Computed values

r²SCAN+rVV10 predicts that BaB2Br8 (C2/c) has a V_zz at the Ba nucleus of 3.86 ×10²¹ V/m², a quadrupole asymmetry parameter for barium of 0.19, an abs(C_Q) for Ba of 22.0 MHz, a highest ν_NQR(Ba) of 11.1 MHz, a V_zz at the B nucleus of -0.61 ×10²¹ V/m² and a quadrupole asymmetry parameter for boron of 0.66.